PET-OMat-S+D3(BJ) (machine-learned potential) gives Ba2PbBr3I3 (P-62m) a bulk modulus of 31 GPa.
DFT-r2SCAN gives Pb3Ir4Ge (Pmm2, no. 25) a density of 15.28 g/cm³, a mean distance to the nearest neighbour of 2.650 Å, a lattice constant a of 4.006 Å, a lattice constant b of 5.732 Å, a lattice constant c of 6.926 Å and a mean distance from Ge to its 6 nearest neighbours of 2.591 Å.
DFT-HSE06 gives Ge substituting for Al in La5Pd2Al (Fmmm) (1 in 4) a substitution energy of -1.12 eV.
MS0 gives Rh4Mg8Ca (C2/m, no. 12) a density of states within about 0.4 eV of the Fermi level of 0.491 states/eV per atom.
DFT-HSE06 predicts that the (100) surface of HfNb2TiO8 (Imm2) (10.1 Å film) (remark: doubtful: it includes the strain energy of another functional's geometry) has a surface energy of 0.63 J/m².
DFT-HSE06 predicts that the (110) surface of LiSb3O4Cl2 (Amm2) (7.5 Å film) has an ionization potential of 6.74 eV.
SevenNet-l3i5 (machine-learned potential) predicts that the (110) AgNbHf2 surface (P4/mmm, no. 123) (4.8 Å film) has a surface energy of 1.28 J/m².
Experimentally, bulk BiCuS2 (Pnma) has a band gap of 1.65 eV. SOGGA predicts that the (11-20) BiCuS2 surface (R-3m, no. 166) (10.4 Å film) has a calculated band gap of 0.56 eV.